Computed values

crystal	space group	system	functional	computed band gap [eV]
Co4HfMo	F-43m	on the lattice of TiMoCo4	DFT-PBE	0.00
Al3As2P	I-4m2	on the lattice of Ga3PAs2	DFT-HSE06	2.18